DFT results

crystal  system  method  remark  result
interface between Pb(111) and B-type pentoxide-structured Ta2O5(110)  -  r2SCAN+rVV10  this method failed a lab check: a work of adhesion's change between two substrates  work of separation 0.56 J/m²; work of adhesion (at most twice the metal's surface energy) 0.56 J/m²; contact angle 78 degrees
amorphous SiO2/largely crystalline HfO2 with a mixed oxide layer of 75% W and 25% Na  -  r2SCAN with HSE06's opening  a learned potential made the glass  computed slab gap 3.732 eV
Sb(0001) on Si2N2O(010) (sinoite structure)  -  r2SCAN+rVV10  this method failed its lab check  work of separation 0.45 J/m²; work of adhesion (at most twice the metal's surface energy) 0.45 J/m²; contact angle 60 degrees
hexagonal CdSe(0001)B grown on cubic InAs(111)A  -  r2SCAN+rVV10  -  work of separation 1.60 J/m²; shortest distance across 2.54 Å; interface dipole 0.61 eV
trigonal GaAsO4(0001) grown on trigonal Pr2O3(0001)  -  r2SCAN+rVV10  -  work of separation 1.75 J/m²; shortest distance across 1.81 Å; interface dipole 1.46 eV
interface between Cu(111) and ζ-Fe2N-structured W2C(111)  -  r2SCAN+rVV10  -  work of separation 3.11 J/m²; work of adhesion (at most twice the metal's surface energy) 3.11 J/m²; contact angle 47 degrees; spacing 1.63 Å
cubic Ir(111) grown on rhombohedral GeSb2Te4(0001)  -  r2SCAN+rVV10  this method failed a lab check: work of separation  work of separation 1.74 J/m²
tetragonal CuAlSe2(110)/cubic ZnSe(110) stack  -  r2SCAN+rVV10 with HSE06 band edges  this method missed its lab check  conduction offset (film less substrate) 0.33 eV
Au3Cu/CdS(000-1)  -  r2SCAN with HSE06 band edges  this method failed its lab check  electron barrier 0.45 eV; hole barrier 1.72 eV
Zn in place of Ge or Si at the interface of Si on Si0.75Ge0.25(001)  1.66×10¹⁴ per cm²  r2SCAN  the alloy is an ordered stand-in  energy relative to the main interface site (in place of Si, in the first atomic layer of Si0.75Ge0.25) 0.08 eV; energy relative to the main interface site (in place of Si, in the interior of Si) 0.24 eV
IrSi/4H-SiC(0001)  -  r2SCAN  -  interface energy 1.56 J/m²
triclinic HfZrO4(001) grown on bcc W(100)  -  r2SCAN+rVV10  an idealized interface; this method failed its lab check  inverse interface capacitance with frozen ions -2.2 m²/F; added equivalent oxide thickness with frozen ions -0.8 Å
P4/mmm MnPt(110) on F-43m InSb(110)  -  r2SCAN+rVV10 with HSE06 band edges  this method failed a lab check: a barrier's change between two metals on one substrate  electron barrier -0.24 eV; hole barrier 0.33 eV
NiSi/Si(110), with Ir segregated at the interface  -  r2SCAN  -  interface energy 0.76 J/m²
F-43m ZnTe(110) on I-42d CuAlTe2(110), fit 2  -  r2SCAN+rVV10 with dielectric-dependent hybrid r2SCAN band edges  this method missed its lab check  valence offset (film less substrate) -0.25 eV; conduction offset (film less substrate) -0.18 eV
amorphous Ba0.8Ga0.2O0.94N0.1 gate dielectric on 4H-SiC  -  dielectric-dependent PBE0  a learned potential made the glass  computed insulator gap 2.946 eV
interface between Au(001) and andalusite-structured Al2SiO5(101)  -  r2SCAN+rVV10 with HSE06 band edges  -  electron barrier 3.53 eV
Mn in place of Ga at the interface of InAs on GaSb(001)  1.33×10¹⁴ per cm²  r2SCAN  -  segregation energy (from the interior of GaSb) -0.02 eV
Fm-3m YP(100) on I41/amd HfSiO4(110)  -  r2SCAN+rVV10  this method failed a lab check: work of separation  work of separation 0.61 J/m²
trigonal Te(10-10) grown on hexagonal InN(10-10)  -  r2SCAN+rVV10  -  work of separation 0.95 J/m²; shortest distance across 2.16 Å; interface dipole 0.11 eV
Ti2AlN/GaN(0001)  -  r2SCAN with HSE06 band edges  this method failed its lab check  electron barrier -0.23 eV; hole barrier 3.38 eV
rhombohedral Ni3Se2(10-11)/tetragonal Ga2AsP(100) [zincblende (110)]  -  r2SCAN+rVV10 with HSE06 band edges  this method failed a lab check: a barrier's change between two metals on one substrate  electron barrier 1.21 eV; hole barrier 0.55 eV
PdZn/4H-SiC(000-1)  -  r2SCAN  -  interface energy 1.72 J/m²
Fd-3m Ge(111) on P21/m V2O5(001)  -  r2SCAN+rVV10  -  work of separation 1.21 J/m²; shortest distance across 1.85 Å; interface dipole -2.52 eV